Simulation summary

BeHg2PbS4 (P-42m)
functional: SCAN
remark: doubtful: the cell and its end members may not have kept one structure
mixing energy relative to BeHg₃S₄ and BePb₃S₄ in the P4̄3m structure: 16.34 meV per atom